Simulation summary

When the scandium-vacancy pair (Sc$_\text{Al}$–V$_\text{N}$) in wurtzite AlN (space group P6$_{3}$mc, no. 186) (charge 0, spin 1/2, about Cs symmetry, nucleus: Al with 3 N at 1.88 to 1.90 Å, 2.93 Å from the atom with the most spin) is calculated with hybrid DFT (HSE06) (remark: the isotropic part lacks core polarization), the isotropic component of the aluminum-27 hyperfine interaction is -36.4 MHz and the ²⁷Al dipolar hyperfine coupling b (A$_{∥}$ = a$_{iso}$ + 2b) is -2.67 MHz.